Calculated properties

Within G0W0@ωB97X-D3(BJ)//ωB97X-D3(BJ), gaseous InCl2(OEt) (name: dichloro(ethoxo)indium) (remark: not checked against measurements) is found to have an IE of occupied level 14, numbered from the top with degenerate levels merged of 24.4 eV, an IE of occupied level 15, numbered from the top with degenerate levels merged of 26.0 eV, an IE of occupied level 16, numbered from the top with degenerate levels merged of 26.3 eV, an IE of occupied level 17, numbered from the top with degenerate levels merged of 26.4 eV and an IE of occupied level 18, numbered from the top with degenerate levels merged of 30.6 eV.